Calculated properties

formula	space group	system	method	remark	result
monoclinic HfO₂	-	iridium on the hafnium site, net spin 3 μB at charge +2 and 2 μB at charge +1, in a metastable form at charge +1	HSE06	the spin is unsure; such values missed their lab check	relaxation energy (charge +2, from the geometry of charge +1) 0.77 eV; Huang Rhys factor (charge +2, from the geometry of charge +1) 19; effective phonon energy (charge +2, along the +2/+1 configuration coordinate) 30 meV; relaxation energy (charge +1, from the geometry of charge +2) 0.85 eV; Huang Rhys factor (charge +1, from the geometry of charge +2) 22; effective phonon energy (charge +1, along the +2/+1 configuration coordinate) 30 meV
α-Al₂O₃	-	ruthenium on the aluminum site, net spin 1 μB at charge -2 and 2 μB at charge -3, in a metastable form at charge -2	r²SCAN	one charge is never the lowest (negative U); from an extrapolated curve; such values missed their lab check	relaxation energy (charge -3, from the geometry of charge -2) 1.84 eV; Huang Rhys factor (charge -3, from the geometry of charge -2) 53
Si	-	carbon interstitial defect neighboring a hydrogen interstitial defect, net spin 0 μB at charge +1 and 1 μB at charge 0	DD-r2SCAN	such values missed their lab check	relaxation energy (charge +1, from the geometry of charge 0) 0.19 eV; Huang Rhys factor (charge +1, from the geometry of charge 0) 8.8; effective phonon energy (charge +1, along the +1/0 configuration coordinate) 21 meV; relaxation energy (charge 0, from the geometry of charge +1) 0.09 eV; Huang Rhys factor (charge 0, from the geometry of charge +1) 4.3; effective phonon energy (charge 0, along the +1/0 configuration coordinate) 20 meV
quartz (SiO₂)	No. 154	rhenium on the silicon site, net spin 4 μB at charge -1 and 3 μB at charge -2, in a metastable form at charge -1	r²SCAN	a lower electronic state was found; from an extrapolated curve; such values missed their lab check	relaxation energy (charge -2, from the geometry of charge -1) 2.66 eV
ordered Hf₀.₅Zr₀.₅O₂	No. 7	platinum on the hafnium site, net spin 0 μB at charge 0 and 1 μB at charge -1	r²SCAN	such values missed their lab check	relaxation energy (charge 0, from the geometry of charge -1) 1.38 eV; Huang Rhys factor (charge 0, from the geometry of charge -1) 37; effective phonon energy (charge 0, along the 0/-1 configuration coordinate) 33 meV; relaxation energy (charge -1, from the geometry of charge 0) 1.63 eV; Huang Rhys factor (charge -1, from the geometry of charge 0) 55; effective phonon energy (charge -1, along the 0/-1 configuration coordinate) 26 meV
β-Si₃N₄	-	arsenic on the silicon site, net spin 0 μB at charge +1 and 1 μB at charge 0	DD-r2SCAN	one charge is never the lowest (negative U); such values missed their lab check	relaxation energy (charge +1, from the geometry of charge 0) 1.71 eV; Huang Rhys factor (charge +1, from the geometry of charge 0) 28; effective phonon energy (charge +1, along the +1/0 configuration coordinate) 57 meV; relaxation energy (charge 0, from the geometry of charge +1) 1.56 eV; Huang Rhys factor (charge 0, from the geometry of charge +1) 27; effective phonon energy (charge 0, along the +1/0 configuration coordinate) 53 meV
wurtzite GaN	P63mc	Cd on Ga's site, net spin 1 μB at charge 0 and 0 μB at charge -1	DD-r2SCAN	from an extrapolated curve; such values missed their lab check	relaxation energy (charge 0, from the geometry of charge -1) 0.37 eV; Huang Rhys factor (charge 0, from the geometry of charge -1) 8.8
AlN	-	carbon on the nitrogen site, net spin 0 μB at charge +3 and 1 μB at charge +2	HSE06	one charge is never the lowest (negative U); the spin is unsure; such values missed their lab check	relaxation energy (charge +3, from the geometry of charge +2) 1.27 eV; Huang Rhys factor (charge +3, from the geometry of charge +2) 25; effective phonon energy (charge +3, along the +3/+2 configuration coordinate) 45 meV; relaxation energy (charge +2, from the geometry of charge +3) 1.42 eV; Huang Rhys factor (charge +2, from the geometry of charge +3) 28; effective phonon energy (charge +2, along the +3/+2 configuration coordinate) 47 meV
InGaZnO₄	No. 10	rhodium on the gallium site, with its cations ordered, net spin 1 μB at charge +1 and 2 μB at charge 0	HISS	such values missed their lab check	relaxation energy (charge +1, from the geometry of charge 0) 1.26 eV; Huang Rhys factor (charge +1, from the geometry of charge 0) 33; effective phonon energy (charge +1, along the +1/0 configuration coordinate) 35 meV; relaxation energy (charge 0, from the geometry of charge +1) 1.39 eV; Huang Rhys factor (charge 0, from the geometry of charge +1) 37; effective phonon energy (charge 0, along the +1/0 configuration coordinate) 34 meV
m-ZrO₂	-	osmium on the zirconium site, net spin 1 μB at charge -1 and 0 μB at charge -2	HSE06	such values missed their lab check	relaxation energy (charge -1, from the geometry of charge -2) 1.13 eV; Huang Rhys factor (charge -1, from the geometry of charge -2) 35; effective phonon energy (charge -1, along the -1/-2 configuration coordinate) 27 meV; relaxation energy (charge -2, from the geometry of charge -1) 0.97 eV; Huang Rhys factor (charge -2, from the geometry of charge -1) 34; effective phonon energy (charge -2, along the -1/-2 configuration coordinate) 23 meV
bixbyite In2O3	Ia-3	vacancy of O next to interstitial H, net spin 0 μB at charge +3 and 1 μB at charge +2	HISS	one charge is never the lowest (negative U); the pair isn't bound at some charges; such values missed their lab check	relaxation energy (charge +3, from the geometry of charge +2) 0.79 eV; Huang Rhys factor (charge +3, from the geometry of charge +2) 25; effective phonon energy (charge +3, along the +3/+2 configuration coordinate) 25 meV; effective phonon energy (charge +2, along the +3/+2 configuration coordinate) 21 meV
4H-SiC	-	cobalt interstitial defect, net spin 2 μB at charge +1 and 1 μB at charge 0, in a metastable form at charge +1	HISS	one charge is never the lowest (negative U); such values missed their lab check	relaxation energy (charge +1, from the geometry of charge 0) 0.51 eV; Huang Rhys factor (charge +1, from the geometry of charge 0) 13; effective phonon energy (charge +1, along the +1/0 configuration coordinate) 34 meV; relaxation energy (charge 0, from the geometry of charge +1) 0.49 eV; Huang Rhys factor (charge 0, from the geometry of charge +1) 13; effective phonon energy (charge 0, along the +1/0 configuration coordinate) 34 meV